First-principles data

Calculations on a Ga(Be) center in HfBe2 (space group P6/mmm) (substitution level 1/24) with DFT-PBEsol yield a substitution energy E_sub of -0.92 eV.
Calculations on a Ti(In) center (next to 3 As and 1 Sb) in Al2InAs2Sb (space group Pm) (substitution level 1/4) with DFT-r2SCAN yield a substitution energy E_sub of 0.03 eV.
Calculations on an As(N) center (2-fold site) in CaN6 (space group Fddd) (substitution level 1/36) with vdW-DF3-opt1 (remark: doubtful: it includes the strain energy of another functional's geometry) yield a substitution energy E_sub of 3.25 eV.
With DFT-HSE06, we obtain for a Sn(C) center in Si2CN4 (space group Aea2) (substitution level 1/4) a substitution energy E_sub of 4.31 eV.